When tetragonal La4YSi2B8 (No. 127) is calculated with r2SCAN, the shear modulus μ is 87 GPa and the E is 205 GPa.
We ran r2SCAN on rhombohedral Ba3Ru2O9 (No. 166) (remark: the crystal is unstable) and found that its reaction energy for O2 evolution is 0.44 eV per molecule.
When cubic Ca3NF3 (No. 221) is calculated with HSE06, the theoretical smallest valence-to-conduction band separation at the same k-point is 3.34 eV, the volumetric mass density is 2.88 g/cm³ and the energy relative to competing phases is 19 meV per atom.
When La4Pt3Te (Cmcm) is calculated with r2SCAN, the volumetric mass density is 9.53 g/cm³, the energy relative to competing phases is 54 meV per atom, the cohesive energy of the solid is 5.74 eV/atom and the density of states at the Fermi level is 0.70 per eV per atom.
When monoclinic In2AlAsSe3 (No. 8) is calculated with HSE06+D3, the atomic volume is 26 Å³/atom.
When Co7RhPd24 (Pm-3m) is calculated with r2SCAN, the maximum magnetic moment on an individual atom is 2.36 μB, the saturation magnetic polarisation J_s is 0.62 T, the spin polarization ratio at the Fermi energy (absolute value) is 52 % and the energy change from FM to the most stable non-FM ordering is 57 meV per magnetic atom.
We ran r2SCAN on tetragonal Pt2MnAl (No. 139) and found that its E_f is -0.9 eV/atom.
When Ti at infinite dilution in monoclinic Co3Ir7 (No. 12) is calculated with r2SCAN, the enthalpy of dissolution per Ti atom is -2.71 eV, the Ti dissolution enthalpy under solute-saturated conditions is 0.56 eV and the ΔV_rel(Ti) is 3.6 Å^3.